We ran G0W0@ωB97X-D3(BJ)//ωB97X-D3(BJ) on gaseous SiS2 (name: silicon disulfide) (remark: not checked against measurements) and found that its binding energy of occupied level 5 counted down from the HOMO, degenerate levels counted once is 22.0 eV and its binding energy of occupied level 6 counted down from the HOMO, degenerate levels counted once is 23.1 eV.